Crystal	Space group	Case	Theory	Remark	Result
near-interface O vacancy in HfO₂/Si(001)	-	amorphous HfO₂ side, 5.3 Å from Si/HfO₂ interface 1 at the upper Si(001) face, site coordinated to 3 Hf	TASK	one site in one model; shallow levels aren't counted; the defect moves or rebonds away from this site; a lower structure may be missing	single stable charge state over the full range of E_F in the Si gap 2 e
formation of the MoOF⁺/F⁻ ion pair in electron collisions with free MoOF₂ molecules	-	-	PBE0-D3(BJ)//ωB97X-D3(BJ)	not checked against measurements	thermochemical threshold at 0 K 10.75 eV
Si-doped tetragonal Hf₀.₅Zr₀.₅O₂ (P42/nmc) with 6.25% of the cation sites substituted	-	lattice-matched to the polar phase's (111) plane under +3% biaxial strain, own minimum-energy orientation, cation disorder from a single Hf₁₅Zr₁₅Si₂O₆₄ SQS	LDA	the same calculation in r2SCAN+rVV10 missed its lab check; the tetragonal cell is distorted, and is tetragonal only on average	E − E(monoclinic film) -17.5 meV per formula unit
wz-Al₀.₇₅Sc₀.₂₅N alloyed with As at an anion fraction of 8.33%	-	zero external stress, random alloy modelled by one Al₃₆Sc₁₂N₄₄As₄ SQS	HSE06	-	open-circuit longitudinal sound velocity along the c axis 8.95 km/s
InGaZnO₄	P2/m	complex formed by indium-site tungsten and an indium vacancy defect (WIn–VIn), Ga and Zn ordered in rows, charge +2, spin 1, on the In site with 6 O at a mean 2.19 Å and the In site with 6 O at a mean 2.19 Å, about C2 symmetry, nucleus: Ga with 5 O at 1.87 to 2.21 Å, 3.83 Å from the atom with the most spin, mean of 2 alike	DD-PBE0 on HSE06 geometries	the isotropic part lacks core polarization	isotropic hf interaction constant a of ⁶⁹Ga -3.17 MHz; axial hyperfine coupling constant b of ⁶⁹Ga (with A∥ = a + 2b) 0.19 MHz
fcc Cu Σ5 (210)[001] symmetric tilt grain boundary with Co segregant	-	substitutional at Cu site, 7.0 solute atoms/nm²	r2SCAN	the solute's site lies off the boundary plane	smallest distance between an cobalt atom and any copper atom 2.46 Å; q_Bader(Co solute) 0.24 e; change in grain boundary normal expansion with respect to the clean boundary -0.01 Å; local magnetic moment on the Co solute 1.88 μB
Zn substituting for one Si atom at a depth of 1.5 Å in Si-terminated IrSi(011)	-	lattice parameters b < a < c	rev-vdW-DF2	-	signed vertical distance of Zn above the clean slab's top atoms -1.64 Å; off-centre displacement of the zinc atom 0.16 Å; minimum Zn–Ir interatomic distance 2.54 Å; minimum Zn–Si interatomic distance 2.58 Å; AIM atomic charge q_Zn 0.41 e; maximum displacement of the host atoms 0.20 Å
bare Si(100) slab with p(2×2) dimer buckling	-	Cl atom (in C2H6ClSi; bonded to Si) of reacted SiMe2Cl2 (split into C2H6ClSi (on Si) and Cl (on Si)), adsorbed at an areal density of 0.85/nm²	PBEsol ΔSCF on r2SCAN+rVV10 geometries	its lab check passed, but had no case like this; other products may be lower	Cl 2p3/2 binding energy (referenced to the vacuum level of the adsorbate-free surface, calibrated to one measured line) 204.33 eV
the gas-phase dissociative electron attachment e⁻ + c-C5F10 → C5F9⁻ (SMILES F[C]1C(F)(F)C(F)(F)C(F)(F)C1(F)F) + F	-	parent molecule: decafluorocyclopentane	ωB97M-V//ωB97X-D3(BJ)	not checked against measurements	thermochemical threshold at 0 K 1.63 eV
amorphous In-Zn oxide (In:Zn = 1:2)	-	O atom (of those within 4 Å) whose 1s level changes most at an O vacancy (charge +2)	r2SCAN	such values missed their lab check; a learned potential made the glass; some sites aren't minima in HSE06; some sites include a lasting rearrangement of the glass	8-site mean of the magnitude of C_Q = eQV_zz/h for O-17 3.51 MHz; min abs(C_Q) of ¹⁷O over 8 sites 1.49 MHz; highest absolute value of C_Q(¹⁷O) across 8 sites 5.50 MHz; variability (1 SD) in the magnitude of the ¹⁷O QCC (C_Q) across 8 sites 1.33 MHz
I41/amd TiO₂ (anatase) as a freestanding (112) slab 6 cation layers thick	-	after adsorption of 2 H₂O per 29 Å² on each of the two surfaces	HSE06 on r2SCAN+rVV10 geometries	not checked against measurements; sensitive to the arrangement of H; the k-mesh can miss a band edge	mean IE of the two faces 7.33 eV; electron affinity averaged over both surfaces 3.48 eV; theoretical band gap (counting any surface states) 3.8 eV
an O vacancy holding one H in amorphous Ga-Zn oxide (Ga:Zn = 1:1)	-	mean over sites, Fermi level at the conduction band minimum, against ½O2 and ½H2	HSE06 (relaxed in HSE06)	a learned potential made the glass; not checked against measurements	ΔE_f (charge +1) 3.93 eV